Ca2CuO2F2 (space group I4/mmm) / r2SCAN / calcium phonon band centre 220 cm^-1 / copper phonon band centre 229 cm^-1 / oxygen phonon band centre 372 cm^-1 / fluorine phonon band centre 270 cm^-1
ZrCoGa (space group P6̄2m, no. 189) / r2SCAN / zirconium phonon band centre 162 cm^-1 / cobalt phonon band centre 187 cm^-1 / gallium phonon band centre 171 cm^-1
Ba₂Cu₃O₄F₂ (space group I4/mmm, no. 139) / r2SCAN / barium phonon band centre 95 cm^-1 / copper phonon band centre 221 cm^-1 / oxygen phonon band centre 383 cm^-1 / fluorine phonon band centre 161 cm^-1
Na₂Al₂TeS₃ (space group C2, no. 5) / r2SCAN+rVV10 / sodium phonon band centre 144 cm^-1 / aluminum phonon band centre 322 cm^-1 / tellurium phonon band centre 98 cm^-1 / sulfur phonon band centre 237 cm^-1
SnGe (space group F4̄3m, no. 216) / r2SCAN / average phonon frequency 152 cm^-1 / Debye temp. (from avg. phonon frequency) 291 K / largest gap in the phonon spectrum 11 cm^-1 / E_ZPE 28.2 meV/atom / mass-specific isochoric heat capacity at 298 K 0.247 J/g·K
Pd(SeO₃)₂ (space group P2₁/c, no. 14) / r2SCAN / palladium phonon band centre 268 cm^-1 / selenium phonon band centre 240 cm^-1 / oxygen phonon band centre 461 cm^-1
alpha-MnSe (space group Fm3̄m, no. 225) / r2SCAN / manganese phonon band centre 123 cm^-1 / selenium phonon band centre 129 cm^-1
natroxalate (Na₂C₂O₄) / r2SCAN / sodium phonon band centre 191 cm^-1 / carbon phonon band centre 958 cm^-1 / oxygen phonon band centre 489 cm^-1
Fe₃Co (space group Cmmm, no. 65) / r2SCAN / iron phonon band centre 234 cm^-1 / cobalt phonon band centre 230 cm^-1
BN (space group F4̄3m, no. 216) / r2SCAN / boron phonon band centre 881 cm^-1 / nitrogen phonon band centre 833 cm^-1
La2MnO2Se2 (space group Cmc21) / r2SCAN / lanthanum phonon band centre 129 cm^-1 / manganese phonon band centre 153 cm^-1 / oxygen phonon band centre 377 cm^-1 / selenium phonon band centre 122 cm^-1
NaTlO2 (space group R-3m) / r2SCAN / sodium phonon band centre 190 cm^-1 / thallium phonon band centre 112 cm^-1 / oxygen phonon band centre 338 cm^-1
α-SmB₃O₆ / r2SCAN / samarium phonon band centre 137 cm^-1 / boron phonon band centre 886 cm^-1 / oxygen phonon band centre 544 cm^-1
Sr₆GaRu₂O₁₂ (space group C2/m, no. 12) / r2SCAN / average phonon frequency 286 cm^-1 / Debye temp. (from avg. phonon frequency) 548 K / largest gap in the phonon spectrum 44 cm^-1 / E_ZPE 53.1 meV/atom / mass-specific isochoric heat capacity at 298 K 0.441 J/g·K
PtGe₂Te₂S₂ (space group C2/m, no. 12) / r2SCAN+rVV10 / average phonon frequency 168 cm^-1 / Debye temp. (from avg. phonon frequency) 323 K / largest gap in the phonon spectrum 28 cm^-1 / E_ZPE 31.3 meV/atom / mass-specific isochoric heat capacity at 298 K 0.248 J/g·K
Hf₆Al₆N (space group Fd3̄m, no. 227) / r2SCAN / hafnium phonon band centre 125 cm^-1 / aluminum phonon band centre 289 cm^-1 / nitrogen phonon band centre 436 cm^-1
BaY2O4 (space group Cmcm) / r2SCAN / barium phonon band centre 111 cm^-1 / yttrium phonon band centre 189 cm^-1 / oxygen phonon band centre 357 cm^-1
RbVSe2 (space group Fddd) / r2SCAN+rVV10 / rubidium phonon band centre 65 cm^-1 / vanadium phonon band centre 246 cm^-1 / selenium phonon band centre 127 cm^-1
MgBe2Se3 (space group Cc) / r2SCAN / magnesium phonon band centre 265 cm^-1 / beryllium phonon band centre 441 cm^-1 / selenium phonon band centre 157 cm^-1
C₁₂H₈FeN₁₀ (space group C2/m, no. 12) / r2SCAN+rVV10 / iron phonon band centre 329 cm^-1 / carbon phonon band centre 835 cm^-1 / nitrogen phonon band centre 671 cm^-1 / hydrogen phonon band centre 1669 cm^-1
Ti₂Ru₃Sb₂ (space group R3m, no. 160) / r2SCAN / titanium phonon band centre 230 cm^-1 / ruthenium phonon band centre 186 cm^-1 / antimony phonon band centre 164 cm^-1
epsilon-Fe₂N (space group P3̄1m, no. 162) / r2SCAN / iron phonon band centre 197 cm^-1 / nitrogen phonon band centre 474 cm^-1
PuF₅ (space group I4/m, no. 87) / r2SCAN+rVV10 / plutonium phonon band centre 132 cm^-1 / fluorine phonon band centre 275 cm^-1
YGe₃ (space group Cmcm, no. 63) / r2SCAN / yttrium phonon band centre 151 cm^-1 / germanium phonon band centre 140 cm^-1